Computed values

Q: What does r2SCAN+rVV10 give for the etch step (*Si)(*SiF)2SiF + F2(g) → (*SiF)2SiF2 + *SiF (F2 breaking the Si-Si back bond) on Si(110), with one F on each top Si atom (1.25 nm² cell)?
A: The product Si–F bond length (shorter of the two newly formed bonds) is 1.59 Å and the product Si-F bond length, longer of two newly formed bonds is 1.64 Å.